First-principles data

We ran PBEsol on ordered CoGa0.8Al0.2 in P4/mmm, no. 123 (remark: doubtful: the average over energy may be far from the value at the Fermi level itself, and can even change the other way) and found that its density of electronic states g(E) within roughly 0.2 eV on either side of the Fermi level is 0.625 states/eV per atom.

When LaRuGe3 in I4mm, no. 107 is calculated with LDA, the density of electronic states g(E) within roughly 0.2 eV on either side of the Fermi level is 0.402 states/eV per atom.

We ran WC on TiNiSi4 in F222, no. 22 and found that its density of electronic states g(E) within roughly 0.2 eV on either side of the Fermi level is 0.594 states/eV per atom.

When ordered SnS0.2Te0.8 in R-3m, no. 166 (cell parameters taken from Ge5STe4) is calculated with TASK, the density of electronic states g(E) within roughly 0.2 eV on either side of the Fermi level is 0.074 states/eV per atom.

We ran LDA on UFe2Ge2 in I4/mmm, no. 139 (+1% [001] uniaxial strain) and found that its density of electronic states g(E) within roughly 0.2 eV on either side of the Fermi level is 1.481 states/eV per atom, its electron spin polarization in an energy window around EF is 43.97 % and its maximum local spin moment is 1.046 μ_B.

When WC-type NbN in P-6m2 (at 1.5 GPa) is calculated with rSCAN, the density of electronic states g(E) within roughly 0.2 eV on either side of the Fermi level is 0.093 states/eV per atom.

We ran HSE06 on trinickel carbide in P6_322, no. 182 (biaxially strained by +2.25% in the (10-10) plane, cell otherwise fixed) and found that its density of electronic states g(E) within roughly 0.2 eV on either side of the Fermi level is 0.386 states/eV per atom, its strain energy per atom is 13.44 meV atom⁻¹ and its mean in-plane stress (negative in compression) is 9.629 GPa.

We ran r2SCAN+rVV10 on L12 VRh3 ((001) biaxial strain, ε = +0.8%) (remark: doubtful: the average over energy may be far from the value at the Fermi level itself, and can even change the other way) and found that its density of electronic states g(E) within roughly 0.2 eV on either side of the Fermi level is 0.558 states/eV per atom.

When Pt2NiSn in P4/mmm, no. 123 is calculated with HSE06, the density of electronic states g(E) within roughly 0.2 eV on either side of the Fermi level is 0.205 states/eV per atom, the mean Fermi velocity ⟨vF⟩ is 4.016 10⁵ m/s, the Hill shear modulus is 81.97 GPa, the Young's modulus (Voigt–Reuss–Hill average) is 217.8 GPa, the C11 is 298.9 GPa and the C12 is 163.6 GPa.

When Yb2AgAuIn4 in Amm2 is calculated with rMS-RPBEl (remark: doubtful), the density of electronic states g(E) within roughly 0.2 eV on either side of the Fermi level is 0.321 states/eV per atom.

When V6SnSb in Pm-3, no. 200 is calculated with r²SCAN (remark: doubtful: the cells may be in different spin or electronic states, so their differences needn't come from the stated change), the density of electronic states g(E) within roughly 0.2 eV on either side of the Fermi level is 0.983 states/eV per atom, the Hill shear modulus is 62.43 GPa, the Young's modulus (Voigt–Reuss–Hill average) is 168.0 GPa, the C11 is 326.2 GPa, the C12 is 108.7 GPa and the C44 is 42.30 GPa.

When BaYb2NiO5 in Immm, no. 71 is calculated with PBEsol+SOC (remark: 4f moments left out), the density of electronic states g(E) within roughly 0.2 eV on either side of the Fermi level is 0.321 states/eV per atom, the maximum local spin moment is 1.141 μ_B and the largest magnitude of the atomic orbital moment μL is 0.105 μ_B.